When Si-O bond breaking by OH⁻(aq) in SiO2 modeled as a Si(OSiH3)(OH)2-OSiH3 cluster (no further explicit solvent waters, etchant at 1 M, associative pathway) is calculated with ωB97M-V/C-PCM//B3LYP-D4 (remark: this method missed its lab check; with so few waters the separated reactants lie too high, so the etchant seems too reactive), the Gibbs free energy of the reactant complex relative to the separated reactants at 25 °C is -72.9 kJ/mol, the Gibbs energy of activation for TS1 measured from the separated reactants (Si-O formation and H transfer, 25 °C) is -23.1 kJ/mol, the Gibbs free energy of the intermediate (adduct) relative to the separated reactants at 25 °C is -79.1 kJ/mol, the ΔG_TS2 relative to the free reactants (Si-O breaking, T = 25 °C) is -53.1 kJ/mol and the free energy of the product complex with respect to the isolated reactants at 25 °C is -68.7 kJ/mol.

When the aqueous-phase F⁻ attack that cleaves the Si–N bond of the SiN_x model cluster SiF3-NHSiH3 (extra explicit waters: 2, etchant: 1 M, mechanism: associative) is calculated with ωB97M-V/C-PCM//B3LYP-D4 (remark: this method missed its lab check), the Gibbs free energy of the reactant complex relative to the separated reactants at 25 °C is 17.0 kJ/mol, the ΔG_TS1 relative to the sum of the isolated reactants (Si–F bond making, T = 25 °C) is 17.2 kJ/mol, the G_rel of the 1st intermediate (adduct, T = 25 °C, referenced to separated reactants) is -51.0 kJ/mol, the second-intermediate free energy referenced to the free reactants (adduct, 25 °C) is -16.8 kJ/mol, the G_rel of the 3rd TS (2 H transfers, T = 25 °C, separated reactants as reference) is -1.4 kJ/mol and the relative free energy ΔG of the adduct INT3 at 25 °C with the separated reactants as reference is -71.8 kJ/mol.

When splitting of Si(CH3)(OH)2–OSiH3 (a cluster mimicking low-k organosilica) at the Si–O bond by HF2⁻ under aqueous conditions (extra explicit waters: 2, etchant: 1 M, mechanism: associative) is calculated with PBE0-D3(BJ)/SMD//B3LYP-D4 (remark: this method missed its lab check), the Gibbs free energy of the reactant complex relative to the separated reactants at 25 °C is 8.6 kJ/mol, the ΔG_TS1 relative to the sum of the isolated reactants (Si–F bond making, T = 25 °C) is 59.9 kJ/mol, the Gibbs free energy of the intermediate (adduct) relative to the separated reactants at 25 °C is 48.3 kJ/mol, the relative Gibbs energy of TS2 (Si-O cleavage and H transfer, 25 °C, separated reactants = 0) is 58.2 kJ/mol and the free energy of the product complex with respect to the isolated reactants at 25 °C is 6.4 kJ/mol.

When the breaking of the Zr-O bond in a cluster model of ZrO2, Zr(OH)2F-OZr(OH)3, by HF with H3O⁺ participation in the aqueous phase (3 extra explicit H2O, [preassociated etchant] = 1 M, via initial coordination of the entering group to the metal) is calculated with ωB97M-V/C-PCM//B3LYP-D4 (remark: this method missed its lab check; includes the metal's uptake of water; the metal may hold too few waters; forms with a further bridge, which can be much lower, were left out), the Gibbs free energy of the reactant complex relative to the separated reactants at 25 °C is -179.2 kJ/mol, the ΔG_TS1 relative to the sum of the isolated reactants (Zr–F bond making, T = 25 °C) is -152.9 kJ/mol, the Gibbs energy ΔG at 25 °C of transition state 2 (2 hydrogen transfers) referenced to infinitely separated reactants is -185.8 kJ/mol and the ΔG(TS3, Zr–O cleavage) vs. separated reactants at 25 °C is -177.0 kJ/mol.

We ran ωB97M-V/SMD//B3LYP-D4 on acid hydrolysis of the Si–O bond in the SiO2 cluster model SiF3-OSiH3 by aqueous H3O⁺ (extra explicit waters: 2, etchant: 1 M, mechanism: associative) (remark: this method missed its lab check; probably too high, as the hydronium must stay beside the bond) and found that its Gibbs free energy of the reactant complex relative to the separated reactants at 25 °C is 29.9 kJ/mol, its G_rel of the 1st intermediate (adduct, T = 25 °C, referenced to separated reactants) is 56.1 kJ/mol, its Gibbs energy ΔG at 25 °C of transition state 2 (2 hydrogen transfers) referenced to infinitely separated reactants is 68.2 kJ/mol, its second-intermediate free energy referenced to the free reactants (adduct, 25 °C) is 62.4 kJ/mol and its free energy of the product complex with respect to the isolated reactants at 25 °C is 49.6 kJ/mol.

We ran LC-ωPBE-D3(BJ)/SMD//B3LYP-D4 on In-O bond breaking by OH⁻(aq) in In2O3 modeled as an InCl2(H2O)-OIn(OH)2(H2O) cluster (with 3 extra water molecules treated explicitly, 1 mol L⁻¹ etchant, via hydrolysis) (remark: this method missed its lab check; includes the metal's uptake of water; the metal may hold too few waters; forms with a further bridge, which can be much lower, were left out) and found that its Gibbs free energy of the reactant complex relative to the separated reactants at 25 °C is -62.0 kJ/mol, its relative Gibbs free energy of the In–O cleavage TS at 25 °C (separated reactants = 0) is -37.1 kJ/mol and its free energy of the product complex with respect to the isolated reactants at 25 °C is -42.7 kJ/mol.

When the aqueous cleavage of the Si-C bond of Si(OH)3-CH3 (a cluster model of a low-k organosilicate) by acid hydrolysis with H3O⁺ (4 further explicit waters, etchant at 1 mol/L, dissociative path) is calculated with ωB97M-V/C-PCM//B3LYP-D4 (remark: this method missed its lab check; probably too high, as the hydronium must stay beside the bond), the Gibbs free energy of the reactant complex relative to the separated reactants at 25 °C is 17.9 kJ/mol, the Gibbs energy of the first intermediate relative to the separated reactants (with the bond broken and nothing in its place, 25 °C) is 118.1 kJ/mol, the free energy of INT2 (bond broken, no replacement group bound) with respect to the isolated reactants at 25 °C is 131.8 kJ/mol and the free energy of the product complex with respect to the isolated reactants at 25 °C is -63.1 kJ/mol.

When the Si–C bond-breaking reaction between H2O and the organosilicate low-k model compound Si(OH)3-CH3 in the aqueous phase (no further explicit waters, etchant at 1 mol/L, direct path with no adduct) is calculated with ωB97M-V/SMD//B3LYP-D4 (remark: this method missed its lab check), the Gibbs free energy of the reactant complex relative to the separated reactants at 25 °C is 9.1 kJ/mol, the Gibbs energy of the transition state relative to the separated reactants (Si-O forming, Si-C breaking and H transfer, 25 °C) is 210.5 kJ/mol and the free energy of the product complex with respect to the isolated reactants at 25 °C is -76.8 kJ/mol.

We ran ωB97M-V/C-PCM//B3LYP-D4 on the aqueous cleavage of the Si-N bond of Si(SiH3)2(NH2)-NHSiH3 (a cluster model of silicon-rich nitride) by water (helped by H3PO4) (extra explicit waters: 3, etchant: 1 M, mechanism: associative) (remark: this method missed its lab check) and found that its Gibbs free energy of the reactant complex relative to the separated reactants at 25 °C is 9.8 kJ/mol, its G_rel of the 1st intermediate (adduct, T = 25 °C, referenced to separated reactants) is -2.9 kJ/mol, its Gibbs free energy of the second transition state (H transfer) relative to the separated reactants at 25 °C is 10.6 kJ/mol, its second-intermediate free energy referenced to the free reactants (adduct, 25 °C) is -14.2 kJ/mol, its ΔG(isolated reactants → TS3) at 25 °C with the Si-O bond forming in TS3 is 18.4 kJ/mol and its relative free energy ΔG of the adduct INT3 at 25 °C with the separated reactants as reference is 15.5 kJ/mol.

When the aqueous cleavage of the Ge-Ge bond of Ge(OH)3-GeH3 (a cluster model of germanium) by acid hydrolysis with H3O⁺ (extra explicit waters: 3, etchant: 1 M, mechanism: associative) is calculated with LC-ωPBE-D3(BJ)/SMD//B3LYP-D4 (remark: this method missed its lab check; probably too high, as the hydronium must stay beside the bond), the Gibbs free energy of the reactant complex relative to the separated reactants at 25 °C is 22.7 kJ/mol, the Gibbs energy of activation for TS1 measured from the separated reactants (Ge-O formation and H transfer, 25 °C) is 47.1 kJ/mol, the G_rel of the 1st intermediate (adduct, T = 25 °C, referenced to separated reactants) is 50.6 kJ/mol, the ΔG(25 °C) for separated reactants → TS2 (2 H transfers accompanying Ge–Ge cleavage) is 222.9 kJ/mol, the Gibbs free energy change at 25 °C from the separated reactants to the second intermediate, with the bond broken and a new group bonded to the central atom is 221.1 kJ/mol and the free energy of the product complex with respect to the isolated reactants at 25 °C is 42.1 kJ/mol.

When the aqueous cleavage of the Sn-O bond of SnF3-OSn(OH)3 (a cluster model of SnO2) by HCl (3 further explicit waters, etchant at 1 mol/L, its parts already together, a path on which the metal first binds the new group) is calculated with PBE0-D3(BJ)/SMD//B3LYP-D4 (remark: this method missed its lab check; includes the metal's uptake of water; the metal may hold too few waters; forms with a further bridge, which can be much lower, were left out), the Gibbs free energy of the reactant complex relative to the separated reactants at 25 °C is -127.4 kJ/mol, the ΔG_TS1 relative to the sum of the isolated reactants (Sn–Cl bond making, T = 25 °C) is -89.2 kJ/mol, the free energy at 25 °C of the intermediate with the bond unbroken and a new non-aqua ligand on the metal centre, relative to the isolated reactants is -179.8 kJ/mol, the ΔG_TS2 relative to the free reactants (Sn-O breaking, T = 25 °C) is -116.2 kJ/mol and the free energy of the product complex with respect to the isolated reactants at 25 °C is -149.5 kJ/mol.

When the aqueous cleavage of the Si-N bond of Si(NHSiH3)(NH2)2-NH2 (a cluster model of silicon nitride) by H3PO4 with H3O⁺ (3 further explicit waters, etchant at 1 mol/L, its parts already together, associative path) is calculated with ωB97M-V/C-PCM//B3LYP-D4 (remark: this method missed its lab check), the Gibbs free energy of the reactant complex relative to the separated reactants at 25 °C is -35.2 kJ/mol, the ΔG_TS1 relative to the sum of the isolated reactants (Si–O bond making, T = 25 °C) is -19.0 kJ/mol, the G_rel of the 1st intermediate (adduct, T = 25 °C, referenced to separated reactants) is -92.8 kJ/mol, the second-intermediate free energy referenced to the free reactants (adduct, 25 °C) is -88.2 kJ/mol, the ΔG_TS2 relative to the free reactants (Si-N breaking, T = 25 °C) is -63.1 kJ/mol and the free energy of the product complex with respect to the isolated reactants at 25 °C is -154.8 kJ/mol.

When cleavage of the SiHF-Si back bond (the Si-Si bond) by water with H3PO4 as helper on an edge of a ten-atom Si cluster capped with H, representing a Si(100) face, in aqueous solution (extra explicit waters: 3, etchant: 1 M, mechanism: associative) is calculated with ωB97M-V/SMD//B3LYP-D4 (remark: this method missed its lab check), the Gibbs free energy of the reactant complex relative to the separated reactants at 25 °C is 21.9 kJ/mol, the Gibbs energy of activation for TS1 measured from the separated reactants (Si-O formation and H transfer, 25 °C) is 78.3 kJ/mol, the G_rel of the 1st intermediate (adduct, T = 25 °C, referenced to separated reactants) is 63.1 kJ/mol, the Gibbs energy change from the separated reactants to transition state 2 (Si–Si bond scission) at 25 °C is 81.5 kJ/mol, the Gibbs free energy change at 25 °C from the separated reactants to the second intermediate, with the bond broken and a new group bonded to the central atom is 76.7 kJ/mol and the G_rel of the 3rd TS (3 H transfers, T = 25 °C, separated reactants as reference) is 90.7 kJ/mol.

We ran ωB97M-V/C-PCM//B3LYP-D4 on Ta-O bond breaking by OH⁻(aq) in Ta2O5 modeled as a TaO(OH)2-OTaO(OH)2 cluster (no added explicit waters, c(etchant) = 1 mol dm⁻³, via hydrolysis) (remark: this method missed its lab check; includes the metal's uptake of water; the metal may hold too few waters; with so few waters the separated reactants lie too high, so the etchant seems too reactive; forms with a further bridge, which can be much lower, were left out) and found that its Gibbs free energy of the reactant complex relative to the separated reactants at 25 °C is -175.3 kJ/mol and its free energy of the product complex with respect to the isolated reactants at 25 °C is -83.5 kJ/mol.

We ran PBE0-D3(BJ)/SMD//B3LYP-D4 on the aqueous cleavage of the Si-H bond of SiH2(OH)-H by OH⁻ (3 further explicit waters, etchant at 1 mol/L, associative path) (remark: this method missed its lab check) and found that its Gibbs free energy of the reactant complex relative to the separated reactants at 25 °C is -12.5 kJ/mol, its Gibbs energy of activation for TS1 measured from the separated reactants (Si-O formation and H transfer, 25 °C) is 43.2 kJ/mol, its G_rel of the 1st intermediate (adduct, T = 25 °C, referenced to separated reactants) is 16.7 kJ/mol, its ΔG_TS2 relative to the free reactants (Si-H breaking, T = 25 °C) is 43.4 kJ/mol, its Gibbs free energy change at 25 °C from the separated reactants to the second intermediate, with the bond broken and a new group bonded to the central atom is 10.8 kJ/mol and its G_rel of the 3rd TS (H transfer, T = 25 °C, zero at separated reactants) is 11.0 kJ/mol.

We ran r2SCAN-D4/SMD//B3LYP-D4 on the aqueous cleavage of the Si-O bond of Si(CH2CH2CF3)(CH3)2-OSiH3 (a cluster model of a silylated oxide or low-k film) by water (3 further explicit waters, in pure water, associative path) (remark: this method missed its lab check) and found that its Gibbs free energy of the reactant complex relative to the separated reactants at 25 °C is 22.0 kJ/mol, its ΔG_TS1 relative to the sum of the isolated reactants (Si–O bond making, T = 25 °C) is 142.9 kJ/mol, its Gibbs free energy of the intermediate (adduct) relative to the separated reactants at 25 °C is 133.3 kJ/mol, its relative Gibbs energy of TS2 (Si-O cleavage and H transfer, 25 °C, separated reactants = 0) is 138.1 kJ/mol and its free energy of the product complex with respect to the isolated reactants at 25 °C is 26.0 kJ/mol.